First-principles data

an intermediate of the gas-phase ligand exchange Nb(CH3O)5 + AlCl3 → Nb(CH3O)4Cl + Al(CH3O)Cl2, singlet, with both the old and the new bonds by ωB97X-D3(BJ) => Nb–O distance (bond broken in the reaction) 2.19 angstrom, Mayer bond order (MBO) of the Nb–O bond cleaved during the reaction 0.34, Al–Cl distance (bond broken in the reaction) 2.19 angstrom, Mayer bond order (MBO) of the Al–Cl bond cleaved during the reaction 0.81, d(Nb–Cl) for the bond formed by the reaction 2.73 angstrom, Mayer bond order of the Nb–Cl bond formed in the reaction 0.44